First-principles data

rev-vdW-DF2 run on S8VW3 (space group P-6m2, No. 187) finished: mean density of states in a window of roughly ±0.4 eV centred on EF = 0.180 states/eV per atom, electron spin polarization in an energy window around EF = -14.12 %, maximum spin magnetic moment on a single atom = 0.615 μ_B
DFT (LDA) run on Y3CuAg2Ga3 (space group P-62m) finished: mean density of states in a window of roughly ±0.2 eV centred on EF = 0.510 states/eV per atom
PET-MAD-S 1.6 (machine-learned potential) run on B3Hf2Nb2 (space group C2/m, No. 12) finished: volume per atom = 14.7 Å3/atom
DFT (PBEsol) run on AsY2 (space group P4/nmm, No. 129) finished: volume per atom = 23.8 Å3/atom